DFT results

r2SCAN+rVV10 gives a Hf atom (bonded to 4 Cl, and to 2 O of the surface) of intact adsorbed HfCl4 on dimerized Ge(100) (2×1) fully covered by OH/H pairs, one per dimer, with the OH groups in line along one side of the row (coverage 0.78 per nm²) (remark: at best metastable, as a reacted form is lower) a shortest Hf–Cl bond length of 2.34 Å, a d_max(Hf–Cl) of 2.43 Å, a length of the shortest bond from hafnium to surface oxygen of 2.26 Å, a distance from Hf to the farthest surface O atom bonded to it of 2.29 Å and a vertical position with respect to the top non-H surface atom prior to adsorption of 1.4 Å.